Crystal & Symmetry & Functional & Remark & Result \\
\hline
Ca$_2$Ir$_4$ZnP$_3$ & #115 & r2SCAN meta-GGA & - & average interband contribution to Im(ε) in the 800–2500 nm range 31 \\
Ti4GeSi7 & P-1 & r2SCAN meta-GGA & - & Ti 3d contribution to N(E$_F$) in states per eV per Ti atom 0.50; Ge 4s contribution to N(E$_F$) in states per eV per Ge atom 0.006; Ge 4p contribution to N(E$_F$) in states per eV per Ge atom 0.059; Si 3p contribution to N(E$_F$) in states per eV per Si atom 0.069 \\
Ca$_2$CdO$_2$Cl$_2$ & #12 & r2SCAN meta-GGA & - & d$_{NN}$(Cd–O) 2.05 angstrom; d$_{NN}$(Ca–O) 2.25 angstrom; d$_{NN}$(Ca–Cl) 2.90 angstrom \\
NaGdGeO4 & Pnma & r2SCAN meta-GGA & - & highest spin moment in any atom-centred sphere 6.85 μB; energy of the lowest competing magnetic order relative to the lowest altermagnetic order 0.0 meV per magnetic atom \\
Pd$_6$Bi & #166 & r2SCAN meta-GGA & - & g(E$_F$) 0.50 per eV per atom \\
Hf$_4$MoIr$_3$ & #139 & r2SCAN meta-GGA & - & cell volume per atom 17 Å3/atom \\
Sr$_2$Ir$_3$AgGe$_4$ & #115 & r2SCAN meta-GGA & - & cell volume per atom 19 Å3/atom \\
Hf$_3$CuC & #63 & r2SCAN meta-GGA & - & compression modulus 158 GPa \\
Mg3Rh4Zn & R-3m & r2SCAN meta-GGA & - & d$_{NN}$(Mg–Rh) 2.61 angstrom; d$_{NN}$(Rh–Zn) 2.61 angstrom \\
Y$_2$Mg$_3$Cu & #194 & r2SCAN meta-GGA & - & electric field gradient (EFG) V$_{zz}$ at copper nuclei 0.75 ×10²¹ V/m²; asymmetry parameter η of the Cu EFG tensor 0.00; modulus of the copper nuclear quadrupole coupling e²Qq/h 3.98 MHz; highest ν$_{NQR}$(Cu) 1.99 MHz \\
LiEu$_2$Si$_3$ & #12 & r2SCAN meta-GGA & - & C$_{46}$ -4.4 GPa \\
Sc$_2$ZrNi$_3$Al$_3$ & #38 & r2SCAN meta-GGA & - & electric field gradient (EFG) V$_{zz}$ at scandium nuclei 1.28 ×10²¹ V/m²; asymmetry parameter η of the Sc EFG tensor 0.08; modulus of the scandium nuclear quadrupole coupling e²Qq/h 6.79 MHz; highest ν$_{NQR}$(Sc) 1.45 MHz; electric field gradient (EFG) V$_{zz}$ at zirconium nuclei -3.85 ×10²¹ V/m²; asymmetry parameter η of the Zr EFG tensor 0.71 \\
MoSe2Cl12 & Fdd2 & r2SCAN+U+rVV10 shifted to the HSE06 gap & - & n$_a$(589 nm) 2.44; n (E ∥ b, λ = 589 nm) 2.40; refractive index n$_c$ at 589 nm 2.52 \\
Ba3Sr2Al5Sn & P-6m2 & r2SCAN meta-GGA & - & optical absorption per unit volume of a small spherical particle in water between 400 and 700 nm 15 μm²/μm³; optical absorption per unit volume of a small spherical particle in water between 700 and 1350 nm 5.1 μm²/μm³ \\
CaMgIrSn & #36 & r2SCAN meta-GGA & - & calculated energy gap 0.0 eV \\
Sc$_2$MgZrO & #123 & r2SCAN meta-GGA & - & G 62.4 GPa; Young's modulus of elasticity 155 GPa; Poisson's ratio σ 0.24; ρ 4.10 g/cm³; bulk modulus of elasticity 101 GPa; A^U 0.18 \\
K$_3$CdCl$_5$ & #140 & r2SCAN+rVV10 & - & m$_e$* (DOS) 0.56 m₀; effective conduction band density of states (300 K) 1e+19 per cm³; energy separation to the next conduction band 1.13 eV; effective mass of holes 7.2 m₀; valence band DOS mass 5.2 m₀; N$_v$ at 300 K 3e+20 per cm³ \\
C$_{14}$H$_{11}$ClN$_2$O & #2 & r2SCAN meta-GGA & - & r²SCAN bandgap excluding SOC 3.24 eV \\
Bi$_6$Ti$_3$MoO$_{18}$ & #1 & r2SCAN meta-GGA & - & d$_{NN}$(Ti–O) 1.76 angstrom; d$_{NN}$(Mo–O) 1.79 angstrom; d$_{NN}$(Bi–O) 2.17 angstrom \\
Li$_3$AgAt$_4$ & #121 & r2SCAN+rVV10 & - & m$_e$* (DOS) 0.24 m₀; effective conduction band density of states (300 K) 2.9e+18 per cm³; energy separation to the next conduction band 1.24 eV; effective mass of holes 1.3 m₀; valence band DOS mass 3.1 m₀; N$_v$ at 300 K 1.4e+20 per cm³ \\
ScPd$_2$Cu$_3$ & #15 & r2SCAN meta-GGA & - & modulus of the palladium nuclear quadrupole coupling e²Qq/h 136 MHz; highest ν$_{NQR}$(Pd) 37.0 MHz \\
LaNi$_4$B$_4$ & #86 & r2SCAN meta-GGA & metallic, and in good metals electrons carry most of the heat & Pugh ratio (K/G) 2.43; P-wave velocity V$_P$ 6.50 km s⁻¹; S-wave velocity V$_S$ 3.35 km s⁻¹; Debye velocity 3.75 km s⁻¹; θ$_D$ 503 K; glass limit of κ$_{lat}$ 1.5 W m⁻¹ K⁻¹ \\
AgBiCu2F8 & I422 & r2SCAN+U & - & convex hull distance ΔE$_{hull}$ 5 meV/atom; ρ 6.14 g/cm³; ΔH$_f$ (incl. SOC) -1.961 eV atom⁻¹ \\
Sr$_2$InGe$_2$ & #127 & r2SCAN meta-GGA & - & reflectance (λ = 450 nm) 47 %; reflectance (λ = 550 nm) 50 %; reflectance (λ = 633 nm) 52 %; reflectance (λ = 650 nm) 52 % \\